Calculated properties

crystal	symmetry	system	method	remark	result
SnClBr	Pnma	neutral Br vacancy, relative to the pure elements, supercell of 24 atoms	r²SCAN	doubtful: it includes the strain energy of another functional's geometry	energy of formation 2.9 eV
Cs2BaSn2S4 (cesium barium tin sulfide)	C2/m	-	GGA-PBEsol	-	average volume per atom 32 A^3/atom
Cd5HgTe6 (cadmium mercury telluride)	P31m	-	PET-OMAD-S (machine-learned potential)	-	bulk elastic modulus 40 GPa
ilmenite-type ZnSnO3	-	-	GGA-PBEsol	-	average volume per atom 11 A^3/atom
intermetallic FePd3Cu (001) surface	Cmcm	film thickness 3.9 Å	HSE	-	mean density of states in a window of roughly ±0.2 eV centred on E_F 0.356 states/eV per atom; spin polarisation in the vicinity of the Fermi level -17.86 %; highest spin magnetic moment among all atomic sites 3.725 μ_B
intermetallic Cr3Ir	Pm-3n	Nb substituting for Cr, 1 out of 24	r2SCAN+rVV10	-	substitution energy E_sub -0.3 eV
InSb2Te2Se2	P2/m	-	r2SCAN+D3(BJ)	-	mean density of states in a window of roughly ±0.4 eV centred on E_F 0.333 states/eV per atom
Cr3C2 (chromium carbide)	R-3c	(0001) slab, film thickness 9.1 Å	GGA-PBEsol	-	γ_surf 3.3 J m⁻²
intermetallic BaCaGa	P4/nmm	-	r²SCAN	-	lattice constant a 5.200 Å; c 8.100 Å
Fe4Ir4Mn4Al3Ga	P-43m	-	LDA	doubtful	enthalpy of formation -0.2 eV atom⁻¹
intermetallic Ni2CuIn2	-	thin film exposing the (11-20) face, around 8 Å in thickness, indices relative to the ordered structure's axes	HISS	-	mean density of states in a window of roughly ±0.2 eV centred on E_F 0.422 states/eV per atom
ZnIrF6 (zinc iridium fluoride)	R-3	-	r2SCAN0	doubtful	theoretical widest DOS gap near the Fermi level E_F 3.350 eV